First-principles data

Task: estimate the PBE result for a neutral La vacancy in KLaTi2O6 [P4/mmm] (40-atom cell) (remark: doubtful: the moment doesn't fit the electron count, so bands are partly filled on this k-mesh).
Answer: total magnetization of the cell 1.37 μB and largest on-site spin moment 0.087 μB

Task: estimate the r2SCAN result for the (001) PdNiSi<sub>2</sub> surface [P2<sub>1</sub>/m] (5.9 Å thick).
Answer: E<sub>surf</sub> 1.79 J m-2

Task: estimate the PBEsol result for W<sub>2</sub>MoTeO<sub>12</sub> [P1].
Answer: volume 13.3 Å³/atom

Q: What does HSE06@PBE give for the (001) rutile hafnium(IV) oxide surface (4.8 Å thick)?
A: The CBM depth below vacuum is 1.87 eV.
Measurements on HfO2 (phase not stated) find an electron affinity of 2.7 eV.

Q: What does PET-OMAD-S (machine-learned potential) give for HfSTe [P3m1] (remark: doubtful: it includes the strain energy of another functional's geometry)?
A: The E<sub>f</sub> is -1.21 eV per atom.

Q: What does PBEsol give for the (010) Li<sub>2</sub>Ga surface [Cmcm] (18.7 Å thick)?
A: The E<sub>surf</sub> is 1.31 J m-2.

Task: estimate the r2SCAN result for the (11-20) ordered AlP<sub>0.5</sub>As<sub>0.5</sub> surface [R3m] (5.9 Å thick).
Answer: ionization potential (IP) 5.65 eV

Task: estimate the PBEsol result for the (11-20) surface of Cd4HgSSe4 [R3m] (8.6 Å film).
Answer: mean nearest-neighbour (NN) spacing 2.559 Å, film thickness (nucleus to nucleus) 7.094 Å and smallest interatomic separation 2.464 Å